PBEsol run on CdLaYAl [F-43m, no. 216] finished: elastic stiffness coefficient c44 = 48.71 GPa, Drude plasma energy ħω_p averaged over directions = 2.926 eV, orientationally averaged ρλ figure of merit = 20.44 10⁻¹⁶ Ω m², ν_VRH = 0.280, longitudinal wave speed c_L in a polycrystal = 4.116 km s⁻¹, polycrystalline transverse sound velocity = 2.275 km s⁻¹
PET-OMat-S (machine-learned potential) run on InGa4Al3Sb8 [R3m, no. 160] finished: elastic stiffness coefficient c44 = 23.89 GPa, ν_VRH = 0.248, calculated Vickers hardness (empirical relation) = 4.025 GPa, longitudinal wave speed c_L in a polycrystal = 4.043 km s⁻¹, polycrystalline transverse sound velocity = 2.340 km s⁻¹, Debye characteristic temperature from elastic data = 246.4 K